Simulation summary

According to transition-state theory on HSE06-D3(BJ)//r²SCAN+rVV10, the reaction N-H* + SiHCl3 → N-SiHCl2* + HCl (first ligand exchange) on β-Si3N4(0001) with 6.0 NH2 and 6.0 NH per nm² (1.50 nm² cell) (remark: r2SCAN+rVV10 missed its lab check on barriers; a lower path may exist) has a lg(r/s⁻¹) per free surface site, gas → TS, 1 Torr, 300 °C of 4.3 and a lg(r/s⁻¹) per free surface site, gas → TS, 1 Torr, 400 °C of 3.8. According to r2SCAN meta-GGA, the Mo-O pair (Mo on Cu's site and interstitial O) in Cu [Fm-3m] (108-site supercell) (remark: not checked against measurements; only an order of magnitude, with no vibrational entropy) has a common logarithm of the equilibrium pair formation constant at 100 °C (pairs over the product of unbound solutes, each normalised per host atom, at infinite dilution) of 10.1 and a common logarithm of the equilibrium pair formation constant at 400 °C (pairs over the product of unbound solutes, each normalised per host atom, at infinite dilution) of 5.9. At the rev-vdW-DF2 level, *W(CO)₃ → *W(CO)₂ + *CO on the Si-terminated (112) facet of tetragonal-phase WSi₂ (remark: this method puts whole depositions too far uphill) shows a ΔE_rxn (species adsorbed separately) of 0.47 eV. According to HSE06-D3(BJ)//r²SCAN+rVV10, the reaction SiMe(NMe2)3 → SiMe(NMe2)2* + NMe2* (SiMe(NMe2)3 = tris(dimethylamino)(methyl)silane) on amorphous Al2O3 with 7.2 OH per nm² (1.11 nm² cell) (remark: not checked against measurements; one patch of a glass that a learned potential made; other bonds change too; the slab has a lower form) has a reaction energy with the products still adsorbed, referenced to the separated reactants of -1.36 eV. At the ωB97X-D3(BJ) level, gaseous TeH(NMe2)⁺ (doublet, cation of: (dimethylamido)hydridotellurium) shows a Hirshfeld atomic charge of Te of 0.57 e, a partial charge (Hirshfeld) of the lone H on central Te of 0.06 e, a Hirshfeld charge of the dimethylamido group of 0.37 e, a Te Hirshfeld spin population of 0.44, a Hirshfeld spin population on the terminal H atom bonded to the central Te of 0.01 and a Hirshfeld spin on the dimethylamide ligand of 0.55. According to rev-vdW-DF2//r²SCAN+rVV10, the etch step (*Ge)2(*SiH)GeH + Cl2(g) → (*Ge)2GeHCl + *SiHCl (Cl2 breaking the Ge-Si dimer bond) on Si₀.₅Ge₀.₅(100)-(2×1) with its dimer atoms each bearing one H (1.22 nm² cell) (remark: r2SCAN+rVV10 missed its lab check on barriers; a lower path may exist; one random arrangement of the alloy) has an E_a from the adsorbed state of 0.18 eV, a TS energy relative to separated reactants of -0.08 eV, a reverse activation energy of 2.95 eV and an effective activation energy E_a,eff (largest uphill climb from any state to a later one) of 0.18 eV. At the transition-state theory on r²SCAN+rVV10 (no better than guessing on published processes) level, the initial uptake of MoCl5 after the inhibitor trimethoxy(propyl)silane (100 Pa; a full layer wherever it stays) on Si(100)-(2×1) with H-Si-Si-H dimers versus OH-terminated amorphous SiO₂ (4.1 groups/nm²) (precursor at 10 Pa) (remark: this method missed its lab check on sticking probabilities; first steps on ideal surfaces, not a film's selectivity; one patch of a glass that a learned potential made; the slab has a lower form; this approach missed its lab check on selectivity; uptake on SiO2 may be too low) shows a log10 of the uptake rate on hydrogen-terminated silicon relative to SiO₂ at 250 °C of -3.8, a log10 of the uptake rate on hydrogen-terminated silicon relative to SiO₂ at 400 °C of -2.9 and a log10 of the uptake rate on hydrogen-terminated silicon relative to SiO₂ at 550 °C of -2.3. According to r2SCAN meta-GGA, the Al adatom on Al-terminated D019 Al3Y(10-11) (ideal cut, lowest-energy termination) (remark: not checked against measurements; this ideal face wouldn't be stable in equilibrium) has an E_form^eff (T = 300 °C, vs. bulk crystal at exact stoichiometry) of 0.06 eV. At the HISS level, an arsenic dopant on an oxygen site in β-gallium sesquioxide (on the O site with 3 Ga neighbours at a mean 1.91 Å, net spin 1 μB at charge 0 and 0 μB at charge -1) (remark: one charge is never the lowest (negative U); such values missed their lab check) shows a relaxation energy in charge state 0, from the equilibrium geometry of charge state -1 of 1.17 eV, a S_HR in charge state 0, from the geometry of charge state -1 of 40, an accepting-mode phonon energy ħΩ for charge state 0, along the 0/-1 configuration coordinate of 24 meV, a relaxation energy in charge state -1, from the equilibrium geometry of charge state 0 of 1.20 eV, a S_HR in charge state -1, from the geometry of charge state 0 of 39 and an accepting-mode phonon energy ħΩ for charge state -1, along the 0/-1 configuration coordinate of 26 meV. According to HSE06 on r²SCAN+rVV10 geometries, antipolar orthorhombic (Pbca) Hf0.5Zr0.5O2 with Ga on 6.25% of the cation sites and compensating vacancies on 1.56% of the O sites (clamped to the polar phase's (001) plane at -2% biaxial strain, in its own lowest orientation, one quasi-random Hf15Zr15Ga2O63 cell) (remark: not checked against measurements) has a highest occupied level relative to that of the polar Pca2_1 film, aligned at the anions of -0.06 eV and a ΔE_CBM vs polar Pca21 film (anion alignment) of -0.08 eV. At the DFT (PBEsol) level, SrTiO₃ in its perovskite form ((111) film at +2% biaxial strain, space group Cc, pseudocubic axes a ≤ b ≤ c, single domain at 0 K and fixed strain) (remark: the same calculation in r2SCAN+rVV10 missed its lab check; functionals disagree over twofold along one direction; functionals give different space groups; the cell is polar, so this may be a frozen ferroelectric's response; omits the quantum motion that keeps real SrTiO3 non-polar) shows an average static dielectric constant of 134, a static dielectric constant perpendicular to the film of 90.4, a static relative permittivity along the a axis of 90.8, a zero-frequency dielectric constant for E ∥ b of 159 and a total (ionic + electronic) dielectric constant in the c direction of 152. According to ωB97M-V/SMD//B3LYP-D4, Si-O bond breaking by aqueous F⁻ etchant in the Si(OH)₃-OZr(OH)₃ cluster model of Zr silicate (3 further explicit waters, etchant at 1 mol/L, associative path) (remark: this method missed its lab check; includes the metal's uptake of water; the metal may hold too few waters; forms with a further bridge, which can be much lower, were left out) has a Gibbs free energy of association of the separated reactants into the reactant complex at 25 °C of -42.7 kJ mol⁻¹, a free energy of the Si–F bond-forming transition state TS1 relative to the isolated reactants at 25 °C of 25.3 kJ mol⁻¹, a free energy ΔG of the reaction intermediate referenced to infinitely separated reactants (adduct, 25 °C) of -10.0 kJ mol⁻¹, a ΔG(isolated reactants → transition state 2) for cleavage of the Si–O bond at 25 °C of 12.2 kJ mol⁻¹ and a ΔG(separated reactants → product complex) at 25 °C of -9.5 kJ mol⁻¹. At the ωB97M-V/SMD//B3LYP-D4 level, the aqueous cleavage of the Ge-O bond of GeCl(OH)2-OGeH3 (a cluster model of GeO2) by HF with H3O⁺ (3 further explicit waters, etchant at 1 mol/L, its parts already together, associative path) (remark: this method missed its lab check) shows a Gibbs free energy of association of the separated reactants into the reactant complex at 25 °C of 26.5 kJ mol⁻¹, a ΔG_TS1 referenced to the separate reactants (Ge–F bond making and H transfer, T = 25 °C) of 37.6 kJ mol⁻¹, a free-energy difference at 25 °C (first intermediate, an adduct, minus separated reactants) of 20.5 kJ mol⁻¹, a Gibbs free energy of the second intermediate (adduct) relative to the separated reactants at 25 °C of -1.8 kJ mol⁻¹, a TS3 free energy vs. free reactants (Ge-O bond rupture, 25 °C) of 24.0 kJ mol⁻¹ and a ΔG(separated reactants → product complex) at 25 °C of 13.8 kJ mol⁻¹. At the PBEsol on r²SCAN+rVV10 geometries level, Ga-doped rutile TiO₂ with 2 Ga replacing Ti and 1 O vacancy per 8 formula units (lowest arrangement found, (110) film clamped to the lattice of RuO2, space group P1, the ideal rutile cell's axes a ≤ b) (remark: not checked against measurements; for one orientation of the dopants) shows a mean Z*_aa(Ga) of 3.22 e, an average Born dynamical charge of Ga along b of 3.28 e, an average c-axis Born charge of gallium of 4.03 e, a mean Z*_aa(Ti) of 5.74 e, an average Born dynamical charge of Ti along b of 5.94 e and an average c-axis Born charge of titanium of 6.49 e. At the r2SCAN meta-GGA level, Mg-doped wurtzite ZnO with Mg on 66.7% of cation sites ((0001) film at +1% biaxial strain, one quasi-random Mg32Zn16O48 cell) (remark: not checked against measurements) shows a c-axis longitudinal speed of sound under open-circuit conditions of 7.07 km s⁻¹. According to B3LYP-D4/C-PCM, the first transition state in the aqueous cleavage of the Si-H bond of Si(OSiH3)3-H (a cluster model of silicon's native oxide) by HF with acetic acid (3 further explicit waters, etchant at 1 mol/L, its parts already together, associative path; at this point: Si-F forms) has an interatomic distance r(Si-H) for the bond to the departing group of 1.459 Å, an absolute value of the imaginary frequency of 110 cm-1, a Si-F distance (forming bond) of 2.295 Å and an angle between the forming bond and the leaving-group bond of 74 °.